Computed values

Sc2CrSbO8 [Cmmm], Hf substituting for Sc, 1 in 8 | r2SCAN (remark: doubtful) | theoretical widest DOS gap near the Fermi level E_F: 0.444 eV | theoretical HOMO-LUMO energy gap ΔE_HL: 0.000 eV
Al2Nb2C3 [C2/m, no. 12] | PET-OMAD-S (machine-learned potential) | G_Hill: 87.26 GPa | Young's modulus (Voigt–Reuss–Hill average): 225.0 GPa | maximum phonon frequency at Γ (simulation cell): 703.4 cm⁻¹ | ν (Hill average): 0.289 | isotropic aggregate V_P: 7.229 km s⁻¹ | transverse wave speed c_T in a polycrystalline solid: 3.938 km s⁻¹
A15 V3Si | MS-PBEl | N(E) within ~0.4 eV of E_F: 1.209 states/eV per atom
hexagonal VSi2, (11-20)-oriented surface, 7.6 Å thin film | r2SCAN | surface energy per unit area: 2.3 J m-2
3R-NbSe2 | r2SCAN+D3(BJ) | N(E) within ~0.4 eV of E_F: 0.711 states/eV per atom
TaSiC2 [R3m, no. 160], V_C^0 (site 3 of 8), 48-atom cell, chemical potentials of the pure elements | r2SCAN | defect formation energy: 2.6 eV
ordered Ir2Si0.25Ge0.75 [Pm, no. 6] | r2SCAN | ρ: 17.56 g/cc | average nearest-neighbour interatomic distance: 2.470 Å | lattice parameter a: 5.365 Å | length of lattice vector b: 4.044 Å | unit cell dimension c: 7.773 Å | β (conventional cell): 90.07 degrees
Ga5AlP4As2 [Cm] | PBEsol | formation energy from the elements: -0.4 eV/atom
TaV5Cr2 [I4/mmm] | MACE-MPA-0 (machine-learned potential) | formation energy from the elements: 0.0 eV/atom
CsNaTlBi [R3m, no. 160] | HSE06 | hole eff. mass (directional harmonic avg.): 0.355 mₑ
AgIn [P6/mmm] | r2SCAN+SOC | N(E) within ~0.4 eV of E_F: 0.343 states/eV per atom
CaFe2SiP [I4mm], neutral Ca vacancy, 25-atom cell, from the pure elements | SevenNet-0 (machine-learned potential) | defect formation energy: 2.9 eV
Y3Pt2AgIn3 [P-62m, no. 189], (10-10)-oriented surface, 20.0 Å thin film | WC (remark: doubtful) | N(E) within ~0.2 eV of E_F: 0.593 states/eV per atom
MnPd9Ag2 [P4/mmm], Fe substituting for Pd (site 1 of 4), 1 in 18 | PBEsol | N(E) within ~0.4 eV of E_F: 0.928 states/eV per atom | electron spin polarization in an energy window around E_F: -3.14 % | net spin magnetization integrated over the cell: 13.18 μB | largest single-site spin moment (m_max): 3.777 μB
MoV3S8 [P1, no. 1] | rVV10 | lattice parameter a: 3.215 Å | length of lattice vector b: 5.578 Å | unit cell dimension c: 12.10 Å
Cu3Ge [P6_3/mmc, no. 194], Li_Cu, 1 out of 18 | r2SCAN | lattice parameter a: 5.241 Å | unit cell dimension c: 4.172 Å | average distance from the dopant site to its 12 nearest neighbors: 2.601 Å | lattice volume change on a per-atom basis: 0.130 %
Au14ZnIn [P4/mmm, no. 123], B_i^0, 32-atom cell, chemical potentials of the pure elements | PBEsol | defect formation energy: 1.7 eV
LaScTiIr2 [I-4m2, no. 119], (100)-oriented surface, 8.5 Å thin film | MACE-MPA-0 (machine-learned potential) | surface energy per unit area: 1.2 J m-2
Sc3Au2Cu [P4/mmm, no. 123], (101)-oriented surface, 12.6 Å thin film | HSE12s (remark: doubtful: it includes the strain energy of another functional's geometry) | surface energy per unit area: 1.6 J m-2
Ti5In3 [P6_3/mcm, no. 193], Al_In, 1 out of 12 | HSE06 | N(E) within ~0.4 eV of E_F: 0.765 states/eV per atom
Na4BaAs2 [R-3m, no. 166], (11-20)-oriented surface, 12.5 Å thin film | PET-OMAD-S+D3(BJ) (machine-learned potential) | surface energy per unit area: 0.7 J m-2
TiHf2NbC4 [R3m, no. 160], Hf_Nb^0, 32-atom simulation cell | PBEsol | N(E) within ~0.4 eV of E_F: 0.215 states/eV per atom
Zr3Ti3NiSb2 [P31m, no. 157], Sb_Ti^0, 27-atom simulation cell | HSEsol | N(E) within ~0.4 eV of E_F: 0.577 states/eV per atom
MgCd2Zn5O8 [Pm], neutral Cd-on-Zn antisite (site 5 of 5), 32-atom cell | HSE06 | theoretical widest DOS gap near the Fermi level E_F: 1.762 eV | theoretical HOMO-LUMO energy gap ΔE_HL: 1.762 eV